Calculated properties

a freestanding (100)-oriented tetragonal Hf$_{0.5}$Zr$_{0.5}$O$_{2}$ (P42/nmc) thin film with a thickness of 8 cation layers (hkl relative to a 3.6 Å × 3.6 Å × 5.2 Å cell, alternating Hf and Zr cation planes, each surface covered with 1 HF per 37 Å² cell) was studied in r²SCAN+rVV10 (remark: the same calculation in HSE06 missed its lab check; it may have no barrier to the lower form; sensitive to the arrangement of H; only metastable; the k-mesh can miss a band edge), where its mean bulk-based ionization potential (IP) of the top and bottom surfaces equals 7.64 eV.